| Formula | System | Functional | Remark | Result |
|---|---|---|---|---|
| Cp adsorbed on Sc/Si-terminated ScSi(010) (axes c < a < b) | - | r²SCAN+rVV10//rev-vdW-DF2 | the same calculation in rev-vdW-DF2 missed its lab check | E_form using CH4 gas and H2 gas as references 4.65 eV |
| Co(tmeda)(CH3)Cl adsorbed on Co(0001) | tmeda: tetramethylethylenediamine | rev-vdW-DF2 | this method missed its lab check; some starts fell apart, so it may be short-lived | formation energy (reference states: Co(s), CH4(g), NH3(g), HCl(g), H2(g)) 5.25 eV |
| NH adsorbed on the Co/Si termination of CoSi(100) | - | r²SCAN+rVV10//rev-vdW-DF2 | the same calculation in rev-vdW-DF2 missed its lab check; the slab's lower magnetic state isn't used | E_form using NH3 gas and H2 gas as references -0.10 eV |
| Cp adsorbed on Si-terminated Mo3Si(110) | - | RPBE//rev-vdW-DF2 | the same calculation in rev-vdW-DF2 missed its lab check | E_form using CH4 gas and H2 gas as references 6.61 eV |
| RuCl(ads) on Ru(0001) | - | RPBE//rev-vdW-DF2 | the same calculation in rev-vdW-DF2 missed its lab check | E_form (ref. Ru(s), HCl(g), H2(g)) -0.17 eV |
| HCOO adsorbed on C-precovered Rh(111) with 4.0 C atoms per nm² | 1.01 nm² of surface per periodic cell | RPBE//rev-vdW-DF2 | the same calculation in rev-vdW-DF2 missed its lab check on clean surfaces | E_form (ref. H2O(g), CH4(g), H2(g)) 2.29 eV; shift in adsorption energy vs. the clean surface (positive if weaker) 0.29 eV |
| Co(cyclo[CCHCHCHCH]) adsorbed on Si-terminated CoSi2(111) precovered with 2.0 Co(Cp) per nm² | 1.49 nm² of surface per periodic cell | r²SCAN+rVV10//rev-vdW-DF2 | the same calculation in rev-vdW-DF2 missed its lab check on clean surfaces | E_form (ref. Co(s), CH4(g), H2(g)) 6.02 eV |
| atomic B adsorbed on Ru/Si-terminated CsCl-type RuSi(110) | - | r²SCAN+rVV10//rev-vdW-DF2 | the same calculation in rev-vdW-DF2 missed its lab check | E_form using BH3 gas and H2 gas as references -0.23 eV |